Computed values

formula & space group & case & theory & calculated band gap [eV] \\
\hline
Li$_{4}$Cr$_{3}$MoO$_{8}$ & R$\bar{3}$m, no. 166 & - & HSE06 & 2.90 \\
Ag$_{4}$MoO$_{4}$ & P$\bar{4}$m2, no. 115 & no spin & r²SCAN & 0.00 \\
RbHg2Br5 & P21/m & - & r2SCAN+rVV10 & 2.25 \\
CsHClF & Ima2, no. 46 & - & HSE06 & 6.49 \\
half-Heusler TiCoSb & F-43m & - & DD-r2SCANH with spin-orbit coupling & 1.40 \\
ordered BSe$_{0.25}$S$_{0.75}$ & R3m, no. 160 & - & r2SCAN+rVV10 & 2.12 \\
Sr$_{2}$SnSe$_{4}$ & I4$_{1}$/a, no. 88 & - & r²SCAN & 2.34 \\
Li$_{2}$HfV$_{2}$O$_{5}$ & C2/c, no. 15 & - & r²SCAN & 1.45 \\
CaIn$_{2}$Te$_{4}$ & Cccm, no. 66 & - & HSE06 & 1.53 \\
BaSrRhH$_{5}$ & P4/nmm, no. 129 & - & HSE06 & 0.90 \\
Ba2GeSe4 & P21/m & - & PBE & 1.39 \\
K2VO(P2O7) & P4bm & - & r²SCAN & 2.08 \\